Simulation summary

crystal & symmetry & case & method & remark & result & measured \\
\hline
WMoGe2Si2 & Amm2 & -0.5% biaxial strain in the (001) plane & PBE & - & density of states within about 0.2 eV of the Fermi level 0.157 states/eV per atom; energy relative to the unstrained cell 1.050 meV/atom; mean in-plane stress, positive in tension -2.199 GPa & - \\
ZrRuSi2 & P4/mmm & - & LDA & - & density of states within about 0.2 eV of the Fermi level 0.546 states/eV per atom; mean Fermi velocity 5.007 10⁵ m/s & - \\
Ge2NbAsTe5 & P3m1 & - & optB88-vdW & - & density of states within about 0.2 eV of the Fermi level 0.555 states/eV per atom & - \\
TaAl2 & P6222 & at 16 GPa & AM05 & - & density of states within about 0.2 eV of the Fermi level 0.666 states/eV per atom & - \\
Si3C & R3m & pressure: 10 GPa & r2SCAN & - & density of states within about 0.2 eV of the Fermi level 0.202 states/eV per atom; mean Fermi velocity 8.853 10⁵ m/s & - \\
L21 Ru2FeSn & - & - & AM05 & - & density of states within about 0.2 eV of the Fermi level 0.667 states/eV per atom; mean Fermi velocity 3.450 10⁵ m/s; spin polarisation near the Fermi level 44.96 %; shear modulus (Hill average) 98.28 GPa; Young's modulus (Hill average) 257.7 GPa; elastic constant C11 327.5 GPa & - \\
Si2CGe & Cm & - & r2SCAN & - & density of states within about 0.2 eV of the Fermi level 0.101 states/eV per atom & - \\
TaMoSe3S & - & atomically thin sheet & PBEsol & - & density of states within about 0.2 eV of the Fermi level 0.487 states/eV per atom & - \\
intermetallic FeCo9 & Amm2 & uniaxial strain ∥ [010]: -3% & r2SCAN & - & density of states within about 0.2 eV of the Fermi level 0.872 states/eV per atom; spin polarisation near the Fermi level -70.63 %; largest spin moment on one atom 2.813 μB & - \\
intermetallic RhMn & P4/mmm & - & WC & not the ground state & density of states within about 0.2 eV of the Fermi level 1.003 states/eV per atom; mean Fermi velocity 4.912 10⁵ m/s; spin polarisation near the Fermi level 24.71 %; largest spin moment on one atom 1.212 μB & ordered moment 2.3 μB (tetragonal CuAu (L1_0) type, for Mn, 77 K, neutron diffraction) \\
ordered Ta0.4Nb0.6C & Immm & - & MS2 & - & density of states within about 0.2 eV of the Fermi level 0.333 states/eV per atom & - \\
Ag4CuAl5 & P-6m2 & at 3 GPa & AM05 & - & density of states within about 0.2 eV of the Fermi level 0.245 states/eV per atom & - \\
Pb2SnNbO6 (lead tin niobium oxide) & P4/mmm & pressure: 5 GPa & LDA & - & density of states within about 0.2 eV of the Fermi level 0.392 states/eV per atom & - \\
intermetallic TiNbCo4 & F-43m & biaxial ε_∥ = -1.5%, (110) plane & PBEsol & - & density of states within about 0.2 eV of the Fermi level 1.478 states/eV per atom; energy relative to the unstrained cell 8.485 meV/atom; mean in-plane stress, positive in tension -7.494 GPa & - \\
simple cubic arsenic & - & - & LDA & - & density of states within about 0.2 eV of the Fermi level 0.398 states/eV per atom & - \\
TiTaSiGe & Pmm2 & - & r2SCAN+rVV10 & - & density of states within about 0.2 eV of the Fermi level 0.482 states/eV per atom & - \\
intermetallic NbMoNi6 & P-6m2 & - & PBEsol & - & density of states within about 0.2 eV of the Fermi level 0.702 states/eV per atom & - \\
GaInSb2 & Cm & - & PBE & - & density of states within about 0.2 eV of the Fermi level 0.446 states/eV per atom & - \\
SnMoSe4 (tin molybdenum selenide) & P2/m & - & r2SCAN+rVV10 & - & density of states within about 0.2 eV of the Fermi level 0.517 states/eV per atom & - \\
MoP & P-6m2 & - & PBE & - & density of states within about 0.2 eV of the Fermi level 0.411 states/eV per atom; mean Fermi velocity 5.942 10⁵ m/s & - \\
CdSiSeTe2 & R3m & -1.2% biaxial strain in the (0001) plane & PBE+rVV10L & doubtful: the k-mesh, or the interpolation on it, may be too coarse & density of states within about 0.2 eV of the Fermi level 0.442 states/eV per atom & - \\
CsCl-type HfCo & - & - & PBEsol & not the ground state; doubtful & density of states within about 0.2 eV of the Fermi level 1.002 states/eV per atom; largest spin moment on one atom 0.718 μB; Drude plasma energy (mean over directions) 5.627 eV; resistivity times mean free path, ρλ (mean over directions) 6.835 10⁻¹⁶ Ω m² & - \\
LaAgSb2 (lanthanum silver antimonide) & P4/nmm & - & r2SCAN & - & density of states within about 0.2 eV of the Fermi level 0.231 states/eV per atom & - \\
NbSi (niobium silicide) & Cmmm & - & revPBE & - & density of states within about 0.2 eV of the Fermi level 0.529 states/eV per atom; mean Fermi velocity 6.998 10⁵ m/s & - \\
fluorite-type cobalt disilicide & Fm-3m & biaxial ε_∥ = +1.5%, (001) plane & PBE & - & density of states within about 0.2 eV of the Fermi level 0.358 states/eV per atom; mean Fermi velocity 7.201 10⁵ m/s; energy relative to the unstrained cell 3.618 meV/atom; mean in-plane stress, positive in tension 3.065 GPa & - \\
η-AuSn4 & Ccce & - & TPSS & - & density of states within about 0.2 eV of the Fermi level 0.435 states/eV per atom & - \\
MnFePtCo & P4mm & - & PBE & - & density of states within about 0.2 eV of the Fermi level 0.695 states/eV per atom; largest spin moment on one atom 3.533 μB & - \\
Ni2Pd & P-6m2 & - & r2SCAN & - & density of states within about 0.2 eV of the Fermi level 1.788 states/eV per atom; spin polarisation near the Fermi level -83.75 %; largest spin moment on one atom 0.879 μB & - \\
ZrPt3Si3Ge & Pm & at 12 GPa & LDA & - & density of states within about 0.2 eV of the Fermi level 0.385 states/eV per atom & - \\
Co3Ni4Cu3 & P3m1 & - & vdW-DF & - & density of states within about 0.2 eV of the Fermi level 0.918 states/eV per atom; spin polarisation near the Fermi level -58.49 %; largest spin moment on one atom 1.637 μB & - \\
Cs2LiInI6 (cesium lithium indium iodide) & P4/mmm & - & PBE & doubtful & density of states within about 0.2 eV of the Fermi level 0.227 states/eV per atom & - \\
TiNbSi2 (titanium niobium silicide) & Fm-3m & - & r2SCAN+rVV10 & - & density of states within about 0.2 eV of the Fermi level 0.947 states/eV per atom; mean Fermi velocity 3.679 10⁵ m/s & - \\